DFT (r2SCAN) predicts that the (10-10) surface of Mg2B (space group P-3m1) (ending in half a plane of Mg over MgB) has a shift of the outer Mg atoms toward the vacuum, relative to the slab midplane of 0.22 Å. DFT (r2SCAN) gives the (001) surface of Na2YMoO4(PO4) (space group Ibca) (ending in 2 O over Mo, from the bulk band edges) a CBM depth below vacuum of 3.25 eV. DFT (r2SCAN) gives the minrecordite CaZn(CO₃)₂ (01-12) surface (terminated by half a plane of O, with C, O, half a plane of O and CaZn beneath) a surface energy σ of 0.69 J/m2. DFT (r2SCAN) predicts that the rhombohedral GaAlF₆ (10-14) surface (space group R-3) (terminated by 2 F, with GaAlF₂ beneath, from the bulk band edges) has a CBM depth below vacuum of 5.28 eV. DFT (r2SCAN) predicts that a random alloy of Co2Mn0.5V0.5Al (space group Fm-3m) has an average first-neighbour Co–Mn interatomic distance of 2.49 Å and an average first-neighbour Co–V interatomic distance of 2.44 Å. r2SCAN+rVV10 with HSE06 band edges gives a S atom occupying a N lattice site (SN) in monoclinic C₆H₅Cu₂N₅ (space group P2₁/c) (4e (0.29, 0.06, 0.78)) (remark: further charges may be stable) a zero-phonon energy for electron capture at a centre of charge +1 of 1.58 eV, a reorganisation energy λ for electron capture by a centre of charge +1 of 0.17 eV, an average phonon energy for electron capture in charge state +1 of 80 meV, a classical electron capture barrier ΔE_b (initial charge +1) of 2.98 eV, a luminescence peak if a centre of charge +1 captures an electron radiatively of 1.41 eV and a photoluminescence linewidth at 300 K for recombination of a conduction-band electron with the defect in charge state +1 of 0.28 eV. DFT (r2SCAN) predicts that the orthorhombic Ti₄NiC₂ (010) surface (space group Cmcm) (terminated by half a plane of Ti, with Ti beneath) has a mean of the two principal surface stresses (tension positive) of 1.3 N/m. r2SCAN+rVV10 with HSE06 band edges gives a Hf atom occupying an As lattice site (HfAs) in α-As₂Te₃ (Wyck. 4i, x/a = 0.29, y/b = 0, z/c = 0.86) an ε(+/0) − E_v of 0.76 eV and an E_c − ε(+/0) of 0.00 eV. r2SCAN+rVV10 gives trigonal SnS₂ (space group P-3m1) an electron affinity (EA) of a single layer of 5.16 eV, a layer thickness z_max − z_min from atomic coordinates of 2.93 Å, a monolayer strain on release from the crystal of -0.2 %, a bulk layer spacing d of 5.97 Å and a closest atomic contact between neighboring layers of 3.70 Å. DFT (r2SCAN) gives the (001) surface of Li4Nd3Ge4 (space group Immm) (ending in half a plane of Nd over NdGe2) a vacuum work function of 2.57 eV. hybrid DFT (HSE06) predicts that Znᵢ migration in cubic BN (space group F-43m) (zinc-blende, q=+2) has a 3D migration barrier of 1.67 eV. DFT (r2SCAN) predicts that a neutral missing Ru atom (VRu) in cubic Sc₄Ru₇Ge₆ (space group Im-3m) (under ruthenium-rich conditions, 12d position at fractional coordinates 0.25, 0, 0.5) has a formation enthalpy of 1.51 eV. DFT (r2SCAN) predicts that the tetragonal Ti₂CrPt (101) surface (space group P4/mmm) (terminated by half a plane of Cr, with Ti beneath) has a mean of the two principal surface stresses (tension positive) of 1.5 N/m. hybrid DFT (HSE06) predicts that the O self-interstitial (Oᵢ) in zircon-type YAsO₄ (space group I4₁/amd) (remark: further charges may be stable) has an ε(2+/+) − E_v of 0.41 eV, an E_c − ε(2+/+) of 5.71 eV, an ε(+/0) − E_v of 1.34 eV, an E_c − ε(+/0) of 4.77 eV, an ε(0/2-) − E_v of 3.37 eV and an E_c − ε(0/2-) of 2.75 eV. DFT (r2SCAN) predicts that the δ-NbN (331) surface (terminated by half a plane of Nb, with N beneath) has a shift of the outer Nb atoms toward the vacuum, relative to the slab midplane of -0.34 Å. DFT (r2SCAN) gives the tetragonal YNi₂Si₂ (101) surface (space group I4/mmm) (terminated by half a plane of Y, with Ni beneath) a vacuum work function of 3.34 eV. r2SCAN+rVV10 gives NiIr2Se5 (space group Cmcm) a bulk layer spacing d of 6.13 Å and a closest atomic contact between neighboring layers of 3.56 Å. hybrid DFT (HSE06) predicts that the (100) surface of CsVO2(SeO3) (space group P21) (ending in O over O, from the bulk band edges) has a CBM depth below vacuum of 3.48 eV. DFT (r2SCAN) predicts that the orthorhombic Y₂SiO₄S (010) surface (space group Pbcm) (Y-terminated, with 2 O beneath) has a shift of the outer Y atoms toward the vacuum, relative to the slab midplane of -0.54 Å. CCSD(T) embedded in RPA+ predicts that Mn migration by the interstitial mechanism in TiO2 (rutile, charge +3, unpaired electrons: 4) (remark: this method missed its lab check) has a migration energy along the [0 0 1] direction of 0.57 eV. hybrid DFT (HSE06) predicts that the triclinic MnSeO₄·5H₂O (100) surface (space group P-1) (O-terminated, with H and SeO₂H₂ beneath, from the bulk band edges) has an IP of 7.42 eV. r2SCAN with HSE06 band edges predicts that N on S's site in AgGaGeS4 (space group I-4) (in the growth that favours it most) has an E_form (E_F at midgap) of 2.52 eV. PBE0 predicts that a F–Sr defect pair (FO–SrHf) in orthorhombic HfO₂ (space group Pca2₁) has a binding energy (energy released on pairing) for F_O⁺ + Sr_Hf²⁻ -> (F_O-Sr_Hf)⁻ of 0.86 eV and a binding energy (energy released on pairing) for F_O⁻ + Sr_Hf²⁻ -> (F_O-Sr_Hf)³⁻ of 0.41 eV. DFT (r2SCAN) predicts that the tetragonal Zr₈Pd₃Zn (100) surface (space group P4/mmm) (terminated by half a plane of Zr₄Pd₂, with Zr₄PdZn beneath) has a mean of the two principal surface stresses (tension positive) of 2.3 N/m.